ScAsO3 in R3m was studied in PET-MAD-S 1.6 (machine-learned potential), where its lowest zone-centre optic mode frequency (negative when imaginary) equals 174.4 cm⁻¹, its orientation-averaged phonon thermal conductivity at 300 K equals 10.11 W/m·K, its κ_lat ⊥ c at 300 K equals 11.61 W/m·K, its c-axis phonon thermal conductivity κph at T = 300 K equals 7.130 W/m·K and its κl,avg (300 K, no isotope scattering) equals 10.12 W/m·K.

Within PBEsol, Cr7Ge in Pm-3 (+1% biaxial strain parallel to (001), zero out-of-plane strain) is found to have a lowest zone-centre optic mode frequency (negative when imaginary) of 156.4 cm⁻¹.

Mn6N in P-31m (-0.8% biaxial strain in the (0001) plane) was studied in HSE06, where its lowest zone-centre optic mode frequency (negative when imaginary) equals 170.9 cm⁻¹.

Within PET-OMat-S (machine-learned potential), Mo3AlNi2 in P3m1 is found to have a lowest zone-centre optic mode frequency (negative when imaginary) of -65.37 cm⁻¹.

LaGeAl3 in I4mm was studied in PBEsol, where its lowest zone-centre optic mode frequency (negative when imaginary) equals 107.5 cm⁻¹, its ρph(300 K) in the ab plane equals 25.96 uOhm cm, its phonon resistivity ρph parallel to c at T = 300 K equals 16.51 uOhm cm, its λep equals 0.422 and its electron mean free path at 300 K equals 8.322 nm.

BiK2LiBr6 in R3 was studied in r2SCAN, where its lowest zone-centre optic mode frequency (negative when imaginary) equals 27.98 cm⁻¹, its mean clamped-ion dielectric constant equals 3.454, its isotropically averaged refractive index n(λ → ∞) equals 1.859 and its birefringence n∥ − n⊥ relative to the optic axis equals 0.006.

GaCl in Cmcm (+0.8% uniaxial strain along [001]) was studied in PET-OMat-S+D3(BJ) (machine-learned potential) (remark: doubtful: it relaxed to a cell whose proportions differ from the given one's by over 8%), where its lowest zone-centre optic mode frequency (negative when imaginary) equals 63.31 cm⁻¹.

Within LDA, Sr3OS2 in P-3m1 is found to have a lowest zone-centre optic mode frequency (negative when imaginary) of 87.04 cm⁻¹, a mean clamped-ion dielectric constant of 4.876, an isotropically averaged refractive index n(λ → ∞) of 2.208 and a birefringence n∥ − n⊥ relative to the optic axis of -0.005.

Zn2Hg2SeTe3 in P3m1 (-2.4% biaxial strain in the (10-10) plane, other dimensions held) was studied in r2SCAN, where its lowest zone-centre optic mode frequency (negative when imaginary) equals 13.46 cm⁻¹.

SnRbH in P21/m was studied in PBEsol+SOC, where its lowest zone-centre optic mode frequency (negative when imaginary) equals 59.95 cm⁻¹.

GaInZn4O7 in P63/mmc (-2.4% isotropic strain within the (11-20) plane) was studied in r2SCAN, where its lowest zone-centre optic mode frequency (negative when imaginary) equals 23.84 cm⁻¹, its mean clamped-ion dielectric constant equals 4.114 and its isotropically averaged refractive index n(λ → ∞) equals 2.028.

Within PBEsol, alpha-Al4SiC4 (-0.75% isotropic strain within the (0001) plane) is found to have a lowest zone-centre optic mode frequency (negative when imaginary) of 80.29 cm⁻¹.

Nb2CSb in R-3m was studied in PBEsol, where its lowest zone-centre optic mode frequency (negative when imaginary) equals 91.48 cm⁻¹, its ρph(300 K) in the ab plane equals 33.66 uOhm cm, its phonon resistivity ρph parallel to c at T = 300 K equals 37.87 uOhm cm, its λep equals 0.803 and its electron mean free path at 300 K equals 3.036 nm.

IrS2 in P42/mnm was studied in r2SCAN, where its lowest zone-centre optic mode frequency (negative when imaginary) equals -87.18 cm⁻¹.

AgGeP in R3m was studied in PBEsol, where its lowest zone-centre optic mode frequency (negative when imaginary) equals 65.94 cm⁻¹.

Within HSE06, Cu2V3 in I4/mmm (at 3 GPa) is found to have a lowest zone-centre optic mode frequency (negative when imaginary) of 122.9 cm⁻¹.

Zn3SSe2 in Imm2 was studied in PBEsol, where its lowest zone-centre optic mode frequency (negative when imaginary) equals 67.63 cm⁻¹, its orientation-averaged phonon thermal conductivity at 300 K equals 17.18 W/m·K and its κl,avg (300 K, no isotope scattering) equals 17.95 W/m·K.

Ni3In2Se2 in R-3m (at 8 GPa) was studied in SevenNet-0 (machine-learned potential), where its lowest zone-centre optic mode frequency (negative when imaginary) equals 54.17 cm⁻¹.

SnPtS2Se2 in P-3m1 was studied in r2SCAN+D3(BJ), where its lowest zone-centre optic mode frequency (negative when imaginary) equals 25.70 cm⁻¹.

CdLiSeI in R3m was studied in PBEsol, where its lowest zone-centre optic mode frequency (negative when imaginary) equals 30.73 cm⁻¹, its mean clamped-ion dielectric constant equals 5.247 and its isotropically averaged refractive index n(λ → ∞) equals 2.291.

CuSiO3 in Pmma (+1% biaxial strain parallel to (001), zero out-of-plane strain) was studied in HSE06+D3(BJ) (remark: not the ground state), where its lowest zone-centre optic mode frequency (negative when imaginary) equals 42.44 cm⁻¹.

PbSrSb2O4Cl2 in Amm2 was studied in r2SCAN, where its lowest zone-centre optic mode frequency (negative when imaginary) equals 73.07 cm⁻¹.

Ni2PdWGe2 in P4mm was studied in SevenNet-0 (machine-learned potential), where its lowest zone-centre optic mode frequency (negative when imaginary) equals 34.41 cm⁻¹.

In2Ga3As3Sb2 in R3m (on the lattice of In2Ga3P3Sb2) was studied in PBEsol, where its lowest zone-centre optic mode frequency (negative when imaginary) equals 22.11 cm⁻¹.